* SiSe2 (I-42d): G0W0 with the Bethe-Salpeter equation (from r²SCAN) (remark: estimated for the indirect exciton, with the direct one at 3.96 eV) calculated optical bandgap at the G0W0/BSE level 3.86 eV; vs experiment: SiSe2 (phase not stated): band gap = 2.4 eV
* RbFrS (No. 189): G0W0 with the Bethe-Salpeter equation (from r²SCAN) calculated optical bandgap at the G0W0/BSE level 2.98 eV, energy of the lowest-lying direct excitonic state at the G₀W₀+BSE level 2.98 eV, calculated exciton binding energy included in the optical gap 0.27 eV
* GaO (Pbca): G0W0 with the Wannier-Mott model (from r²SCAN) (remark: with the binding by the Wannier-Mott model) calculated optical bandgap at the G0W0/BSE level 3.68 eV, energy of the lowest-lying direct excitonic state at the G₀W₀+BSE level 3.68 eV